{"compound": "Ta2Mo", "space_group": "P-3m1", "method": "r2SCAN", "V/N [Å³/atom]": 17.1}
{"compound": "In2Ga3AlP6", "space_group": "#156", "method": "MS1", "E_form [eV/atom]": -0.38}
{"compound": "ScRhAu2", "space_group": "#123", "system": "uniaxial [110] strain of +3%", "method": "HSE06", "near-Fermi-level density of states (DOS, window half-width ≈ 0.2 eV) [states/eV per atom]": 0.104, "ΔE vs. the undeformed cell [meV atom⁻¹]": 3.826, "uniaxial stress (+ tensile, − compressive) [GPa]": 2.364}
{"compound": "Y2C3N6", "space_group": "#12", "system": "-4.5% biaxial strain parallel to (001), zero out-of-plane strain", "method": "HISS", "remark": "without LO-TO splitting", "maximum zone-center phonon frequency (no LO-TO splitting) [cm⁻¹]": 2230}